DFT results

Q: What does RPBE give for Si segregant at the Σ3 (112)[11̄0] STGB in bcc Mo (one solute atom per 0.73 nm²) (remark: the same calculation in r2SCAN missed its lab check)?
A: The segregation energy from a substitutional site in bulk Mo (negative if bound) (most stable site) is -0.18 eV.